Calculations on a ScTe2(0001) slab in P-3m1 with vdW-DF-cx yield a surface energy γ of 0.24 J/m2.
Calculations on the (001) surface of KCu6O8 in C2/m with r2SCAN+U+rVV10 (remark: may be polar) yield a surface energy γ of 0.31 J/m2.
Calculations on the (100) surface of CuIrTe4 in P21/c with r2SCAN+rVV10 yield a surface energy γ of 0.56 J/m2.
With r2SCAN meta-GGA, we obtain for an AlF4(112) slab in I41/amd a surface energy γ of 0.94 J/m2.
Calculations on an InTa36Si17C18(0001) slab in P-6m2 with r2SCAN meta-GGA yield a surface energy γ of 2.61 J/m2.
Calculations on the (10-14) surface of ThTaN3 in R3c with r2SCAN meta-GGA (remark: may be polar) yield a surface energy γ of 1.91 J/m2.
Calculations on the (110) surface of Cd23PtSe24 in P-1 with r2SCAN meta-GGA (remark: perhaps lowered by a distortion) yield a surface energy γ of 0.42 J/m2.
With r2SCAN+rVV10, we obtain for an Ir6Ba5B6(001) slab in I4/mmm a surface energy γ of 0.35 J/m2.